First-principles data

Crystal	Symmetry	Functional	Bulk modulus [GPa]	observed
Ti5ScN3	C2/m	GGA-PBEsol	179	-
Al2MgGeAs4	I-42m	r²SCAN	68	-
CoLaGe	P2_13	r²SCAN	93	-
In6AsP5	P3m1	r2SCAN+rVV10	68	-
Be3Zn2MgTe6	C2	r2SCAN+rVV10	54	-
cubic BAs	F-43m	r²SCAN	141	bulk modulus 148 GPa (cubic)
Al3HgLiSi3O12	P-1	r²SCAN	63	-
Pa3Si	I4/mmm	r²SCAN	114	-
NbTaHfC3	C2/m	r²SCAN	299	-
Mo7Mg3O24	R-3c	r2SCAN+U	38	-
WAl2O6	Pbcn	r2SCAN+U	239	-
CrNaCs2F6	Fm-3m	r2SCAN+U	43	-
Mn3H13P7O17	P1	r2SCAN+U+rVV10	10	-
CuFeO3	Pnma	r2SCAN+U	175	-
GaBeZn2NaSe5	P2_12_12_1	r²SCAN	51	-
Ni9Si	Cmmm	r²SCAN	222	-
Ba2CBi	Cc	r²SCAN	25	-
ScTi3C4	R-3m	r²SCAN	232	-
Ga2Fe3	I4/mmm	r²SCAN	138	-
zavaritskite (BiOF)	-	r2SCAN+D4	106	-
ThFeO3	Pnma	r2SCAN+U	168	-
Hf3Ta2W2B6C4	P-6m2	r²SCAN	297	-
Be4ZnSe5	C2	r2SCAN+rVV10	78	-
SnHf4Sc4C6	P2/m	GGA-PBEsol	116	-
Li2Sr3GeSe2	P-3m1	r²SCAN	38	-
Sc2GeTe	Cmcm	r²SCAN	64	-
Ni3V	Pmmn	r²SCAN	240	-
La11Se8S8	C2	r²SCAN	59	-
Ga4Al5Sb9	C2	r2SCAN+rVV10	57	-
TaZr4RbO2N4	P-6m2	r²SCAN	199	-
BiPtSb	P2_13	r²SCAN	103	-
ZnPt2Ti	P4/mmm	r²SCAN	198	-